First-principles data

polar dissociation of an isolated W(OH)₄ molecule to W(OH)₃⁺ and OH⁻ by electron impact by r2SCAN-D4//ωB97X-D3(BJ) (remark: not checked against measurements) => 0 K thermochemical limit for the reaction 9.20 eV
amorphous SiO₂ with a methylated surface, used as a model of SiOCH, having 2.8 Si-CH₃ and 1.4 OH per square nanometer, reaction O-H* + Zr(NMe2)4 → O-Zr(NMe2)3* + HNMe2 (Zr(NMe2)4 = tetrakis(dimethylamido)zirconium), 1.45 nm² cell, gas at 10 Pa by transition-state theory on r2SCAN+rVV10 (remark: not checked against measurements; an upper limit; one patch of a glass that a learned potential made; the slab may have a lower form) => −kB d ln k_des/d(1/T) of the gaseous product at 250 °C 0.64 eV, log10 of the product desorption prefactor in s⁻¹ (250 °C) 17.5, base-10 logarithm of the product desorption rate constant in s⁻¹ at 250 °C 11.3